Calculated properties

According to phonons at Γ and the response to a field (r²SCAN), CsKCl2O8 (space group R-3m) has a polar phonon's effective energy of 14 meV.
At the r²SCAN+U level, scheelite strontium tungsten oxide (space group I41/a) (temperature: 900, carriers: electrons, doping: 19) shows a polar phonon's effective energy of 44 meV and a longitudinal modulus, as AMSET was given it of 121 GPa.
According to phonons at Γ and the response to a field (r²SCAN+rVV10), alpha-bismuth orthoniobate has a polar phonon's effective energy of 63 meV.
According to phonons at Γ and the response to a field (r²SCAN+rVV10), In2TeSe4 (space group C2/m) (temperature: 300, bands: hse06, carriers: electrons, doping: 19) has a polar phonon's effective energy of 20 meV.